First-principles data

HSE06 gives the Y_Al-Zn_Al associate in alpha-alumina (charge 0, spin 1/2, about C1 symmetry, nucleus: Al with 6 O at 1.84 to 1.98 Å, 1.87 Å from the atom with the most spin) (remark: the isotropic part lacks core polarization) a smallest-magnitude principal component of A(²⁷Al) of -17.5 MHz, an intermediate-magnitude principal value of the ²⁷Al hyperfine tensor of -20.0 MHz and a largest-magnitude principal component of A(²⁷Al) of -20.7 MHz.